DFT results

Mo2PtTe8V (P2/m) by rev-vdW-DF2 => N(E) within ~0.4 eV of EF 0.653 states/eV per atom, spin polarization ratio near the Fermi energy 17.89 %, largest single-site spin moment (m_max) 1.519 μB